Formula & Space group & System & Method & Remark & Result \\
\hline
CdHg4S5 & Imm2 & (100) surface, 8.3 Å film & DFT (r2SCAN) & - & mean nearest-neighbour (NN) spacing 2.487 Å; z$_{max}$ − z$_{min}$ of the slab's atomic positions 6.718 Å; minimum atomic pair distance r$_{min}$ 2.475 Å \\
WC-type TaN(11$\bar{2}$0) slab & - & 7.4-Å-thick slab & DFT-PBE & - & mean nearest-neighbour (NN) spacing 2.150 Å; z$_{max}$ − z$_{min}$ of the slab's atomic positions 5.715 Å; minimum atomic pair distance r$_{min}$ 2.062 Å \\
face-centered cubic Cu(0 0 1) slab & - & 9.1-Å-thick slab & DFT-PBE & - & mean nearest-neighbour (NN) spacing 2.538 Å; z$_{max}$ − z$_{min}$ of the slab's atomic positions 7.183 Å; minimum atomic pair distance r$_{min}$ 2.530 Å \\
AlGaInAs$_{3}$ & - & (11$\bar{2}$0) slab, ~8 Å thick, indexed on the ordered crystal's axes, outermost As replaced by N & DFT (LDA) & - & mean nearest-neighbour (NN) spacing 2.278 Å; z$_{max}$ − z$_{min}$ of the atomic positions 6.401 Å; shortest interatomic distance between a substituted site and the remainder of the film 1.806 Å \\
AlGa$_{3}$As$_{4}$(0 1 0) slab & No. 8 & 8.2-Å-thick slab & DFT-PBE & - & mean nearest-neighbour (NN) spacing 2.474 Å; z$_{max}$ − z$_{min}$ of the slab's atomic positions 6.640 Å; minimum atomic pair distance r$_{min}$ 2.450 Å \\
Al$_{2}$NiCo(1 1 0) slab & No. 123 & 8.2-Å-thick slab & DFT-PBE & - & mean nearest-neighbour (NN) spacing 2.439 Å; z$_{max}$ − z$_{min}$ of the slab's atomic positions 6.300 Å; minimum atomic pair distance r$_{min}$ 2.390 Å \\
Mn3Pt & P63/mmc & (0001) surface, 4.0 Å film & DFT (LDA) & doubtful & mean nearest-neighbour (NN) spacing 2.291 Å; z$_{max}$ − z$_{min}$ of the slab's atomic positions 1.962 Å; minimum atomic pair distance r$_{min}$ 2.223 Å \\
Al$_{3}$Ga$_{2}$Sb$_{5}$(1 0 0) slab & No. 5 & 9.7-Å-thick slab & DFT-PBEsol & - & mean nearest-neighbour (NN) spacing 2.682 Å; z$_{max}$ − z$_{min}$ of the slab's atomic positions 8.444 Å; minimum atomic pair distance r$_{min}$ 2.641 Å \\
CuCa$_{2}$O$_{2}$Br$_{2}$ & No. 139 & atomically thin sheet, 3L & PBE+D3(BJ) & - & mean nearest-neighbour (NN) spacing 2.384 Å; z$_{max}$ − z$_{min}$ of the atomic positions 23.06 Å \\
Sn$_{2}$STe(0 1 0) slab & No. 8 & 6.4-Å-thick slab & DFT-PBEsol & - & mean nearest-neighbour (NN) spacing 2.680 Å; z$_{max}$ − z$_{min}$ of the slab's atomic positions 4.452 Å; minimum atomic pair distance r$_{min}$ 2.439 Å \\
alpha-quartz GeO$_{2}$(0001) slab & - & 5.7-Å-thick slab & DFT-PBEsol & - & mean nearest-neighbour (NN) spacing 1.721 Å; z$_{max}$ − z$_{min}$ of the slab's atomic positions 4.819 Å; minimum atomic pair distance r$_{min}$ 1.656 Å \\
CuHf(1 1 0) slab & No. 221 & 4.5-Å-thick slab & DFT-PBEsol & - & mean nearest-neighbour (NN) spacing 2.596 Å; z$_{max}$ − z$_{min}$ of the slab's atomic positions 2.289 Å; minimum atomic pair distance r$_{min}$ 2.596 Å \\
InCu$_{2}$ScO$_{4}$(0 1 0) slab & No. 12 & 8.1-Å-thick slab & DFT-PBEsol & - & mean nearest-neighbour (NN) spacing 1.883 Å; z$_{max}$ − z$_{min}$ of the slab's atomic positions 6.418 Å; minimum atomic pair distance r$_{min}$ 1.804 Å \\
NbTiGe$_{2}$(1 0 0) slab & No. 65 & 5.4-Å-thick slab & DFT-PBEsol & - & mean nearest-neighbour (NN) spacing 2.620 Å; z$_{max}$ − z$_{min}$ of the slab's atomic positions 3.824 Å; minimum atomic pair distance r$_{min}$ 2.529 Å \\
NiHfSi$_{2}$(1 0 0) slab & No. 31 & 5.8-Å-thick slab & DFT-PBE & - & mean nearest-neighbour (NN) spacing 2.452 Å; z$_{max}$ − z$_{min}$ of the slab's atomic positions 4.173 Å; minimum atomic pair distance r$_{min}$ 2.316 Å \\
ZrO2 & Pnma & (001) surface, 4.8 Å film & DFT-PBEsol & - & mean nearest-neighbour (NN) spacing 1.995 Å; z$_{max}$ − z$_{min}$ of the slab's atomic positions 3.345 Å; minimum atomic pair distance r$_{min}$ 1.948 Å \\